{"compound": "La2 P3 Pd4(100) slab", "space_group": "I-4m2", "system": "4.2 Å film", "method": "HSE06 hybrid DFT", "remark": "doubtful: it includes the strain energy of another functional's geometry", "E_surf [J m-2]": 1.31}